DFT results

HCN adsorbed on Si-terminated ZrSi2(021) (axes c < a < b) | r2SCAN+rVV10//rev-vdW-DF2 (remark: the same calculation in rev-vdW-DF2 missed its lab check on binding energies) | harmonic-oscillator adsorption free energy at 10 Pa, 200 °C -0.66 eV | harmonic-oscillator adsorption free energy at 10 Pa, 300 °C -0.39 eV | harmonic-oscillator adsorption free energy at 10 Pa, 400 °C -0.13 eV
Rh(acac)(CO)2 adsorbed on Rh(111), acac: acetylacetonate | rev-vdW-DF2 (remark: this method missed its lab check on binding energies) | harmonic-oscillator adsorption free energy at 10 Pa, 200 °C -1.79 eV | harmonic-oscillator adsorption free energy at 10 Pa, 300 °C -1.47 eV | harmonic-oscillator adsorption free energy at 10 Pa, 400 °C -1.16 eV
HF on Ir(111) | r2SCAN+rVV10//rev-vdW-DF2 (remark: the same calculation in rev-vdW-DF2 missed its lab check on binding energies) | harmonic-oscillator adsorption free energy at 10 Pa, 200 °C 0.66 eV | harmonic-oscillator adsorption free energy at 10 Pa, 300 °C 0.84 eV | harmonic-oscillator adsorption free energy at 10 Pa, 400 °C 1.01 eV
cyclo[CH2CH2CH2CH2CH2] adsorbed on Si-terminated PtSi(011) (axes b < a < c) | optB88-vdW//rev-vdW-DF2 (remark: the same calculation in rev-vdW-DF2 missed its lab check on binding energies) | harmonic-oscillator adsorption free energy at 10 Pa, 200 °C 0.62 eV | harmonic-oscillator adsorption free energy at 10 Pa, 300 °C 0.84 eV | harmonic-oscillator adsorption free energy at 10 Pa, 400 °C 1.07 eV
Si-terminated MoSi2(10-11) slab (hexagonal bulk structure) with SiI4 adsorbed | r2SCAN+rVV10//rev-vdW-DF2 (remark: the same calculation in rev-vdW-DF2 missed its lab check on binding energies) | harmonic-oscillator adsorption free energy at 10 Pa, 200 °C 0.59 eV | harmonic-oscillator adsorption free energy at 10 Pa, 300 °C 0.86 eV | harmonic-oscillator adsorption free energy at 10 Pa, 400 °C 1.12 eV
Al(C2H5)2I adsorbed on Al-terminated θ-CuAl2(001) | optB88-vdW//rev-vdW-DF2 (remark: the same calculation in rev-vdW-DF2 missed its lab check on binding energies) | harmonic-oscillator adsorption free energy at 10 Pa, 200 °C -0.27 eV | harmonic-oscillator adsorption free energy at 10 Pa, 300 °C 0.00 eV | harmonic-oscillator adsorption free energy at 10 Pa, 400 °C 0.27 eV
CH3C(CH2)CH3 adsorbed on Cu(111) | optB88-vdW//rev-vdW-DF2 (remark: the same calculation in rev-vdW-DF2 missed its lab check on binding energies) | harmonic-oscillator adsorption free energy at 10 Pa, 200 °C 0.56 eV | harmonic-oscillator adsorption free energy at 10 Pa, 300 °C 0.79 eV | harmonic-oscillator adsorption free energy at 10 Pa, 400 °C 1.02 eV
HMe-amd adsorbed on Ni/Si-terminated NiSi(111), HMe-amd: N,N'-dimethylacetamidine | r2SCAN+rVV10//rev-vdW-DF2 (remark: the same calculation in rev-vdW-DF2 missed its lab check on binding energies) | harmonic-oscillator adsorption free energy at 10 Pa, 200 °C -1.25 eV | harmonic-oscillator adsorption free energy at 10 Pa, 300 °C -0.93 eV | harmonic-oscillator adsorption free energy at 10 Pa, 400 °C -0.61 eV
HCHO on W(110) | r2SCAN+rVV10//rev-vdW-DF2 (remark: the same calculation in rev-vdW-DF2 missed its lab check on binding energies) | harmonic-oscillator adsorption free energy at 10 Pa, 200 °C -1.57 eV | harmonic-oscillator adsorption free energy at 10 Pa, 300 °C -1.31 eV | harmonic-oscillator adsorption free energy at 10 Pa, 400 °C -1.05 eV
HCHO/C54-TiSi2(131) (Si/Ti-terminated, axis convention a < b < c) | r2SCAN+rVV10//rev-vdW-DF2 (remark: the same calculation in rev-vdW-DF2 missed its lab check on binding energies) | harmonic-oscillator adsorption free energy at 10 Pa, 200 °C -1.15 eV | harmonic-oscillator adsorption free energy at 10 Pa, 300 °C -0.89 eV | harmonic-oscillator adsorption free energy at 10 Pa, 400 °C -0.63 eV
Co/Si-terminated CoSi(100) with adsorbed cyclo-CH2CH2CH2CH2CH2 | r2SCAN+rVV10//rev-vdW-DF2 (remark: the same calculation in rev-vdW-DF2 missed its lab check on binding energies; the slab's lower magnetic state isn't used) | harmonic-oscillator adsorption free energy at 10 Pa, 200 °C 0.46 eV | harmonic-oscillator adsorption free energy at 10 Pa, 300 °C 0.70 eV | harmonic-oscillator adsorption free energy at 10 Pa, 400 °C 0.93 eV
AlCl2I/Al3Ta(110) (Al-terminated) | RPBE//rev-vdW-DF2 (remark: the same calculation in rev-vdW-DF2 missed its lab check on binding energies) | harmonic-oscillator adsorption free energy at 10 Pa, 200 °C -0.14 eV | harmonic-oscillator adsorption free energy at 10 Pa, 300 °C 0.13 eV | harmonic-oscillator adsorption free energy at 10 Pa, 400 °C 0.40 eV
adsorbed CH3NH2 on the Ru/Si-terminated (110) surface of CsCl-type RuSi | r2SCAN+rVV10//rev-vdW-DF2 (remark: the same calculation in rev-vdW-DF2 missed its lab check on binding energies) | harmonic-oscillator adsorption free energy at 10 Pa, 200 °C -0.01 eV | harmonic-oscillator adsorption free energy at 10 Pa, 300 °C 0.24 eV | harmonic-oscillator adsorption free energy at 10 Pa, 400 °C 0.48 eV
AlF3 on Mo(110) | optB88-vdW//rev-vdW-DF2 (remark: the same calculation in rev-vdW-DF2 missed its lab check on binding energies) | harmonic-oscillator adsorption free energy at 10 Pa, 200 °C -0.75 eV | harmonic-oscillator adsorption free energy at 10 Pa, 300 °C -0.51 eV | harmonic-oscillator adsorption free energy at 10 Pa, 400 °C -0.27 eV
HCHO adsorbed on Si-terminated NbSi2(10-12) | RPBE//rev-vdW-DF2 (remark: the same calculation in rev-vdW-DF2 missed its lab check on binding energies; the surface itself rearranges) | harmonic-oscillator adsorption free energy at 10 Pa, 200 °C 0.25 eV | harmonic-oscillator adsorption free energy at 10 Pa, 300 °C 0.51 eV | harmonic-oscillator adsorption free energy at 10 Pa, 400 °C 0.78 eV
HCl on Ru(0001) | optB88-vdW//rev-vdW-DF2 (remark: the same calculation in rev-vdW-DF2 missed its lab check on binding energies; some starts fell apart, so it may be short-lived) | harmonic-oscillator adsorption free energy at 10 Pa, 200 °C 0.60 eV | harmonic-oscillator adsorption free energy at 10 Pa, 300 °C 0.79 eV | harmonic-oscillator adsorption free energy at 10 Pa, 400 °C 0.98 eV